Computed values

formula & system & functional & remark & result \\
\hline
a Se vacancy near the interface of amorphous HfO2 on monolayer WSe2 & 1.6 Å into the monolayer WSe2 from interface 1, at a site bonded to 3 W & HSE06+D3(BJ) & one site in one model; this method missed its lab check & vertical level above valence band of monolayer WSe2 (charge -1 to -2) 1.89 eV; relaxation energy after the vertical transition (charge -1 to -2) 0.23 eV; vertical level above valence band of monolayer WSe2 (charge -2 to -1) 1.40 eV; relaxation energy after the vertical transition (charge -2 to -1) 0.26 eV; mass-weighted displacement ΔQ between the charge states (-1/-2) 3.5 amu^½ Å \\
singly coordinated O bonded to one Al near the a-Al$_2$O$_3$/monolayer WSe$_2$ interface & distance from interface 2 into the amorphous Al$_2$O$_3$: 1.0 Å & HSE06+D3(BJ) & one site in one model; a metastable level; not converged with the cell's size; this method missed its lab check; includes rebonding & vertical level above valence band of monolayer WSe2 (charge +1 to 0) 1.15 eV; relaxation energy after the vertical transition (charge +1 to 0) 1.12 eV; mass-weighted displacement ΔQ between the charge states (+1/0) 25.3 amu^½ Å \\